DFT results

Q: What does DFT-PBEsol give for the (11$\bar{2}$0) surface of NiCrTe$_2$ (P$\bar{3}$m1) (8.0 Å thick) (remark: doubtful: it includes the strain energy of another functional's geometry)?
A: The surface formation energy is 0.6 J/m².

Task: estimate the DFT-PBEsol result for AlCo$_2$Ir (Immm).
Answer: a-axis lattice constant 2.832 Å, unit cell dimension b 4.106 Å, c-axis length 8.359 Å, density 11.52 g/cm3, average nearest-neighbor distance 2.473 Å and closest atom–atom distance 2.466 Å

Task: estimate the DFT-PBEsol result for HfSr$_2$GeO$_6$ (Fm$\bar{3}$m).
Answer: mean atomic volume 12 Å³/atom

Q: What does HSE06@PBE give for SiGeO4 (Cmmm)?
A: The computed max. energy gap near E$_F$ is 4.637 eV and the computed occupied-unoccupied gap is 4.637 eV.

Q: What does DFT-PBEsol give for a neutral vacant C site (Va$_{C}$) in SiC (P6$_3$/mmc) (in the silicon-rich limit, using a cell of 36 atoms)?
A: The E$_{form}$ is 1.9 eV.

Task: estimate the DFT-PBEsol result for a F dopant on an O site (F$_{O}$) (next to 4 Zn) in ordered Mg$_{0.25}$Zn$_{0.75}$O (P$\bar{4}$m2) (1/16 substitution).
Answer: a-axis lattice constant 3.252 Å, c-axis length 9.092 Å, mean dopant-site bond length (CN = 4) 2.158 Å and volume change per atom 1.910 %

Q: What does PBE+D3(BJ) give for ReMoS$_2$Se$_2$ (P2$_1$/m)?
A: The mean interlayer distance is 6.271 Å.

Q: What does GFN1-xTB (tight binding) give for InGaN2 (P-4m2)?
A: The bulk modulus is 87 GPa.